Computed values

At the MS0 level, a rhenium-for-zinc substitution in stannite CZGeS (1/5 substitution) (remark: doubtful: it includes the strain energy of another functional's geometry) shows a ΔE_sub of 4.3 eV.